Pt_2 cluster on Si(100)-(2×1) with H on both dimer atoms, one apiece, energetically lowest form found, including reactive binding to the surface by r2SCAN+rVV10 (remark: this method missed its lab check; an atom lies within the surface; the lowest form lies wholly beneath the top layer; it reacts with the surface, and a lower structure may well be missing) => cluster binding energy per atom vs. separated adatoms on the surface (positive = bound) 0.07 eV, energy per atom relative to the bulk metal 0.64 eV
TiO₂(101) (anatase, clean surface), N atom (in C4H12HfN2; bonded to 2 C and Hf) of the adsorbed product of the step Hf(NMe2)3* → Hf(NMe2)2* + NMe2* (earlier: Hf(NMe2)4 dissociates at its bond to NMe2), areal coverage of 0.86 per square nanometer by PBEsol ΔSCF on r2SCAN+rVV10 geometries (remark: not checked against measurements; the product may have lower forms) => ΔE_B(N 1s) vs. N bonded to 2 C and 1 Hf in Hf(NMe2)4(g) 0.01 eV
180° domain wall on (010) in ferroelectric orthorhombic Pca2_1 Hf₀.₅Zr₀.₅O₂ with P substituted for Hf at the wall, X_2^- mode changes sign across the DW, polar layers unshifted (locally Pbca), [001] layered cation ordering, q = +1, site (0, 0, 0) in the nonpolar reference cell, 1 defect/53 Å² of DW, DW motion by O shifts across the cation plane by PBEsol on r2SCAN+rVV10 geometries (remark: not checked against measurements) => total barrier to moving the same area of domain wall with no defect present 0.729 eV
clean (111) surface of platinum, surface Pt atom (bonded to 9 Pt, and to C of the adsorbate; 0.1 Å above the adsorbate-free surface's top heavy atom; one of 5 alike) beside the adsorbed product of the step W(CO)6 → W(CO)5* + CO*, areal coverage of 0.94 per square nanometer by r2SCAN+rVV10 (remark: the program warned about the relaxation's electronic state; the product may have lower forms) => min. Pt-Pt bond distance 2.74 Å, Pt-Pt bond length (max) 2.87 Å, surface–adsorbate Pt–C bond length 2.10 Å
orthorhombic Ni₂Si (dinickel silicide) (space group Pnma), one S atom captured by the Ni monovacancy, S–vacancy complex on the most favourable inequivalent Ni site, 8-fold Ni coordination, with one Si displaced from its own site into an Ni site, with vacancy formation, S drawn from H₂S giving off H₂, Ni reservoir the pure element by r²SCAN (remark: not checked against measurements) => dissolution energy neglecting zero-point vibrations 3.44 eV, ZPE-corrected solution energy 3.36 eV
cubic BN (F-43m) with Si/(Si+B) = 3.12% (2.7×10²¹ cm⁻³), neutral dopants in a periodic supercell, undoped r2SCAN lattice parameters, without SOC by r²SCAN (remark: the same calculation in HSE06 missed its lab check) => calculated bandgap shift of the undoped host with the same number of added electrons and a uniform compensating background -0.023 eV, electron optical mass in the jellium-doped pure host at equal carrier density 0.441 m₀, unscreened plasma energy ħω_p of the undoped host at the same electron density in jellium 2.88 eV
hydroxylated α-Al₂O₃(0001) termination with 15.3 μ-OH/nm², W atom (in a molecule with no bond to the surface; bonded to 4 N) of intact adsorbed W(NtBu)2(NMe2)2, areal coverage of 0.73 per square nanometer by r2SCAN on r2SCAN+rVV10 geometries => ground-state QTAIM charge of W 2.42 e, Bader charge of W with the core hole (hole charge included) 2.15 e, Bader electron gain ΔN of the adsorbate in response to core ionization (overestimates the transferred charge) 0.06
zircon-type hafnium silicate, Er_Hf center, each chemical potential set to the energy per atom of the pure element by rev-vdW-DF2 with HSE06 band edges (remark: the guest's 4f shell is frozen; not checked against measurements) => defect formation energy at mid-gap 0.41 eV, lowest-formation-energy charge state at midgap -1 e